Computed values

- bare W(110) surface, C atom (in C8H10O2Ru; bonded to 3 C and Ru; one of 2 alike) of reacted tricarbonyl(2,3-dimethylbutadiene)ruthenium (split into C8H10O2Ru (on W) and CO (on W)), surface concentration Γ = 0.88 nm⁻²: r2SCAN on r2SCAN+rVV10 geometries (remark: other products may be lower) ground-state Bader charge of C -0.12 e, initial-state ΔBE(C 1s) range across like atoms (max − min) 0.06 eV
- dissociation of adsorbed SiBr₂N(CH₃)₂ into adsorbed N(CH₃)₂ and SiBr₂ on the Si-terminated Mo₃Si(110) surface: RPBE//rev-vdW-DF2 (remark: not checked against measurements) reaction energy with each species adsorbed separately 0.21 eV
- gaseous IrMeCl3⁺, singlet, cation of: trichloro(methyl)iridium: ωB97M-V//ωB97X-D3(BJ) electronic energy of the triplet state with respect to the singlet state 0.38 eV
- α-cristobalite SiO₂(101) with 4.9 single Si-OH groups per nm², etch step H(g) → H (on its neighbour O), with none of the surface's bonds parted (the first reaction of H• near the Si-O back bond of (*O)2(*S)SiF; S in place of one of the site's O neighbours), 1.63 nm² surface cell: transition-state theory on rev-vdW-DF2//r2SCAN+rVV10 (remark: r2SCAN+rVV10 missed its lab check on barriers; another bond may react more easily; semilocal DFT tends to lower or remove radicals' barriers) lg(r/s⁻¹) per free surface site at 25 °C, starting from the gas at a pressure of 1 Torr -14.6, lg(r/s⁻¹) per free surface site at 250 °C, starting from the gas at a pressure of 1 Torr -6.2, lg(r/s⁻¹) per free surface site at 600 °C, starting from the gas at a pressure of 1 Torr -1.7
- bare monoclinic ZrO2(-111), F atom (in F5W; bonded to W, and to Zr of the surface; F-W 2.08 Å, F-surface Zr 2.14 Å) of reacted WF6 (split into F5W (on O and Zr) and F (on Zr)), coverage 0.75 per nm²: r2SCAN ΔSCF on r2SCAN+rVV10 geometries (remark: not checked against measurements; other products may be lower) F 1s core-level shift with respect to W-bound F in gaseous WF₆ -3.41 eV, initial-state F 1s chemical shift referenced to W-bonded F in the free WF₆ molecule -2.03 eV, core-hole screening part of the F 1s CLS relative to F bonded to W in an isolated WF₆ molecule -1.38 eV
- zinc-blende SiGe, germanium vacancy, an ordered alloy, charge -3, spin 1/2, about C2v symmetry, nucleus: Ge with 4 Si at 2.41 to 2.46 Å, 4.35 Å from the atom with the most spin, mean of 4 alike: PBEsol on HSE06 geometries (remark: a lower, rearranged state exists; the state is in doubt) site spin magnetisation (Voronoi-cell integration) 0.012 electrons
- amorphous Si₄₀C₄₄H₆₀ (SiC:H, [H] = 42 at.%), one CH4 molecule, transition state with a closest contact of 1.73 Å between two H atoms, at the bottleneck of one cell, centered 1.1 Å from the nearest atom of the glass before insertion: r2SCAN+rVV10 (remark: the glass is a bond-switching model) atoms-in-molecules (AIM) net molecular charge -0.01 e, longest intramolecular bond length 1.090 Å, max. glass-atom displacement 1.69 Å, energy cost of deforming the glass 1.53 eV
- surface reaction CH₃C(CH₂)NC(CH₃)N_ads → CH₃C(CH₂)N_ads + CH₃CN_ads over Cu(111): rev-vdW-DF2 N-C separation at the saddle point for the dissociating bond 2.08 Å, ν_imag of the transition state (magnitude, slab frozen) 252 1/cm, Bader charge on the adsorbate in the transition state (net) -0.91 e, zero-point vibrational energy correction to the forward reaction barrier -0.11 eV
- the reactant complex of the gas-phase reaction HfI4 + cyclo[OSiH2OSiH2OSiH2] → Hf(OSiH2OSiH2OSiH2I)I3, singlet; second reactant: a molecular model of a siloxane ring of three Si; surface modeled: silica: r2SCAN-D4//ωB97X-D3(BJ) (remark: not checked against measurements) relative enthalpy at 298 K (vs. separated reactants) -17.9 kJ/mol
- bare Si(100), with buckled dimers (p(2×2)), surface Si atom (bonded to 2 Si, and to Cl and Nb of the adsorbate; 0.2 Å above the adsorbate-free surface's top heavy atom) beside reacted NbCl5 (split into Cl2Nb (on Si) and 3 × Cl (on Si)), coverage 0.85 per nm²: PBEsol ΔSCF on r2SCAN+rVV10 geometries (remark: its lab check passed, but had no case like this; other products may be lower) binding energy E_b of the silicon 2p3/2 level with respect to the vacuum level of the surface without adsorbates (calibrated to one measured line) 104.89 eV, binding energy offset of the silicon 2p3/2 photoemission peak from the substrate's own peak 0.55 eV
- monoclinic indium gallium zinc oxide [P2/m], lithium-for-zinc substitution next to a nitrogen-for-oxygen substitution, Ga and Zn ordered in rows, charge -1, spin 1/2, on the O site with 2 Ga and 2 Zn at a mean 2.03 Å, about Cs symmetry, nucleus: O with 1 Ga at 2.00 Å and 3 In at 2.19 to 2.21 Å, 2.79 Å from the atom with the most spin, mean of 2 alike: r2SCAN on HSE06 geometries (remark: in a test radical the isotropic part was over 25% off the all-electron value) ¹⁷O Fermi contact term -8.12 MHz, anisotropic part b of the ¹⁷O hyperfine interaction (A∥ = a_iso + 2b) -4.61 MHz
- non-crystalline SiCN hydrogenated to 39 at.% H (cell formula Si₃₆N₂₂C₂₈H₅₄), one Ne atom: transition-state theory on r2SCAN+rVV10 (remark: not checked against measurements; the glass is a bond-switching model; uncertain by an order of magnitude or more; a real film may be far more permeable) log10 permeability in mol/(m s Pa) at 25 °C (dilute-gas limit, median of 5 cells) -15.6, log10 permeability in mol/(m s Pa) at 200 °C (dilute-gas limit, median of 5 cells) -14.8, log10 permeability in mol/(m s Pa) at 400 °C (dilute-gas limit, median of 5 cells) -14.4
- Cl⁻ production by DEA to gas-phase WCl(NH₂) with W(NH₂) as the neutral fragment: PBE0-D3(BJ)//ωB97X-D3(BJ) (remark: not checked against measurements; a ground state's spin is unsure) thermochemical threshold at 0 K 1.32 eV
- the gas-phase ion-pair formation e⁻ + NbF4(NHMe) → NbF4⁻ + NHMe⁺ (rearranged) + e⁻: PBE0-D3(BJ)//ωB97X-D3(BJ) (remark: not checked against measurements) thermochemical threshold at 0 K 7.93 eV
- fifth intermediate in the aqueous cleavage of the Si-N bond of Si(NH2)3-N(CH3)SiH3 (a cluster model of SiCN) by HF with H3O⁺, 3 further explicit waters, etchant at 1 mol/L, its parts already together, associative path; at this point: adduct: B3LYP-D4/C-PCM interatomic distance r(Si-N) for the bond to the departing group 2.023 Å
- HfO2/SiO2 on Si0.5Ge0.5(001) strained to Si, Si atom (bonded to 4 O at 1.60 to 1.65 Å; 2.5 Å into the amorphous SiO2 from the Si0.5Ge0.5/SiO2 interface at the channel's lower face) in a stack: HSE06 ΔSCF (remark: atoms' shifts narrowly missed their lab check; one small model of the interface; the alloy is an ordered stand-in; the frozen core made Si's shifts 12% too large in test molecules; includes this model's interface dipole) ΔBE(Si 2p) vs. the Si₀.₅Ge₀.₅ interior mean 3.12 eV
- gaseous V(OiPr), name: isopropoxovanadium: ωB97M-V without VV10//ωB97X-D3(BJ) (remark: not checked against measurements) mean static electronic polarizability volume α′ 18.1 Å^3
- diamond-cubic germanium, nitrogen on a lattice site next to interstitial oxygen, lowest-energy configuration for each charge state: DFT-HSE06 shift of the defect formation energy on -1.5% hydrostatic volume change, q = +1, Fermi level pinned at the valence band maximum -91 meV, shift of the defect formation energy on +1.5% hydrostatic volume change, q = +1, Fermi level pinned at the valence band maximum 86 meV, change in defect formation energy at -2% biaxial strain in the (001) plane, most favorable orientation, charge state +1, Fermi level at the VBM -95 meV, ΔE_form (-1% strain, uniaxial stress ∥ [110], q = +1, E_F at VBM, most stable orientation) -11 meV, ΔE_form (+1% strain, uniaxial stress ∥ [110], q = +1, E_F at VBM, most stable orientation) 41 meV
- an O vacancy holding two H in amorphous In-Ga-Zn oxide (In:Ga:Zn = 1:2:1), mean over sites: HSE06 (relaxed in HSE06) + transition-state theory with r2SCAN prefactors (remark: a learned potential made the glass; not checked against measurements; a larger cell would probably lower r2SCAN's barrier at some sites) log10 hop frequency per second over the lowest barrier taking two H bonded to metals to H₂, charge 0, 100 °C -3.4, log10 hop frequency per second over the lowest barrier taking two H bonded to metals to H₂, charge 0, 250 °C 1.3, log10 hop frequency per second over the lowest barrier taking two H bonded to metals to H₂, charge 0, 400 °C 3.9
- alpha-aluminium oxide, carbon-for-aluminum substitution next to an aluminum vacancy, charge +1, spin 3/2, about C1 symmetry, nucleus: O with 3 Al at 1.87 to 1.98 Å, with the most spin: DFT-HSE06 (remark: a state with opposed spins is lower; the ground state is unsure) spin-up minus spin-down p occupation in the atom's PAW sphere 0.643 electrons
- 4H-SiC(0001), with one H on each top Si atom, after replacing 12.2 H per nm² by F, reaction H(surface) + HF(g) → F(surface) + H2(g), 0.98 nm² surface cell: RPBE//r2SCAN+rVV10 (remark: r2SCAN+rVV10 missed its lab check on metals; a rebuilt layer, which a real surface needn't reach; on the hexagonally stacked one of this polytype's two terraces) avg. reaction energy, zero to current coverage -1.06 eV, mean ΔE_rxn from 9.2 nm⁻² up to this coverage -0.99 eV
- gaseous RhCp(NH3)⁺, doublet, cation of: ammine(cyclopentadienyl)rhodium: ωB97X-D3(BJ) length of the shortest bond between central Rh and ligand C 2.143 Å, maximum centre-to-ligand Rh–C distance 2.230 Å, rhodium–nitrogen distance 2.142 Å, Cp(centroid)–Rh–N angle 137 °
- chlorine atom bound to the bare ruthenium(101̄0) surface, at an adsorbate coverage of 1.09 per square nanometre: r2SCAN+rVV10 minimum Cl-Ru distance between adsorbate Cl and surface Ru 2.39 Å
- C₂H₆ on Si-terminated NbSi₂(101̄2): detailed balance with unit sticking on rev-vdW-DF2 (remark: this method missed its lab check on binding energies) log10 k_des (s⁻¹) at 200 °C 11.8, log10 k_des (s⁻¹) at 300 °C 12.1, log10 k_des (s⁻¹) at 400 °C 12.2
- full-Heusler Ni₂HfSn, DFT-r2SCAN optimised crystal structure: PBEsol + Boltzmann transport with a constant relaxation time (remark: the same calculation in r2SCAN missed its lab check on Hall coefficients for a constant mean free path) ordinary Hall coefficient for ω_cτ ≪ 1 at 295 K (R_H < 0 for electrons) 1.91 ×10⁻¹⁰ m³/C
- peroxide O-O bond arising from self-trapping of holes (net charge +2) in amorphous In-Ga-Zn-O with [In]:[Ga]:[Zn] = 3:2:1, on atoms at most a few Å from an O site at the VB maximum, starting In–O bond distances 2.01/2.04/2.11 Å: DFT-HSE06 (remark: a learned potential made the glass; not checked against measurements, and a related check on crystals missed; one site in one model) (2+/0) thermodynamic transition level below the conduction band edge 1.37 eV, (2+/0) thermodynamic transition level above the valence band edge 1.02 eV
- wurtzite-type Al₀.₆₇Sc₀.₃₃N with yttrium substituted on 12.5% of the cation sites, 0 GPa, Al₂₆Sc₁₆Y₆N₄₈ quasirandom supercell, single configuration: DFT-HSE06 (remark: the same calculation in r2SCAN+rVV10 missed its lab check) electromechanical coupling coefficient k_t² 25.2 %
- orthorhombic Y₃Ir [Pnma], at the r2SCAN equilibrium geometry, lattice constants ordered c < a < b: LAK product of bulk resistivity and electron mean free path for current along a, with constant mean free path 33.7 ×10⁻¹⁶ Ω m², b-axis ρ₀λ figure of merit in the constant-mean-free-path approximation 31.5 ×10⁻¹⁶ Ω m², ρλ along the c axis at constant λ 27.8 ×10⁻¹⁶ Ω m², ρλ (constant λ, from direction-averaged σ) 30.8 ×10⁻¹⁶ Ω m²
- gas-phase ion-pair formation e⁻ + AlMe2Ph → AlMe2⁺ + Ph⁻ + e⁻: CCSD(T)//ωB97X-D3(BJ) (remark: not checked against measurements) thermochemical threshold at 0 K 9.14 eV
- clean (001) surface of monoclinic HfO₂, ordered monolayer of the phosphonic acid C2H7O3P (R-PO(OH)2 → RPO3H* + H*, R = ethyl, H* on a surface anion): optB88-vdW on rev-vdW-DF2 geometries (remark: this kind of calculation missed its lab check; at one density or more, protons moved, so the layer isn't quite the equation's product; at one density or more, includes a rearrangement of the surface) most favorable packing density by energy per molecule (2.53 or 3.79) 2.53 molecules/nm²
- amorphous In-Ga-Zn oxide (In:Ga:Zn = 2:1:1), O atom (bonded to 2 In, 1 Ga and 1 Zn; 3.25 Å from the defect) at an O vacancy holding one H (charge -1; as H on metal; the missing O was bonded to 3 In and 1 Zn; nearest metals Ga at 1.6 Å, In at 1.7 Å, In at 2.4 Å, Zn at 3.0 Å and In at 3.6 Å): DFT-r2SCAN (remark: such values missed their lab check; a learned potential made the glass; metals trap two of the electrons, and in HSE06 such forms are almost never as stable as charge +1) C_Q(¹⁷O) -3.71 MHz, electric-field-gradient (EFG) asymmetry η 0.74
- gaseous MoCpF2⁻, triplet, anion of: (cyclopentadienyl)difluoromolybdenum: ωB97M-V//ωB97X-D3(BJ) ΔE_elec(singlet − triplet) 0.22 eV, E_elec(S = 2) − E_elec(S = 1) 0.49 eV